We ran AM05 on Au2In (P63/mmc) (at 2.5 GPa) and found that its calculated E_gap is 0.00 eV.
When MoMnB8 (P2/m) is calculated with PBE, the calculated E_gap is 0.00 eV.